PET-MAD-S 1.6 (machine-learned potential) predicts that Rb<sub>2</sub>Pb<sub>2</sub>PAs (space group P3m1, trigonal) has a lowest Γ-point phonon frequency excluding acoustic modes (imaginary reported as negative) of 31.28 cm^-1.

PBEsol predicts that V<sub>8</sub>CrTa (space group C2/m, monoclinic) has a lowest Γ-point phonon frequency excluding acoustic modes (imaginary reported as negative) of 104.0 cm^-1.

PBEsol gives MgWMn2B4 (space group Pmmm) a lowest Γ-point phonon frequency excluding acoustic modes (imaginary reported as negative) of 111.1 cm^-1.

PET-MAD-S 1.6+D3(BJ) (machine-learned potential) predicts that Na<sub>4</sub>ZnP<sub>2</sub> (space group R-3m, rhombohedral) has a lowest Γ-point phonon frequency excluding acoustic modes (imaginary reported as negative) of 55.89 cm^-1.